Simulation summary

CdHgZn2Te4 in R3m (+2.25% biaxial strain in the (0001) plane) was studied in DFT (PBEsol) (remark: doubtful: the gap is so narrow that the bands may be inverted), where its me* equals 0.02 m_e.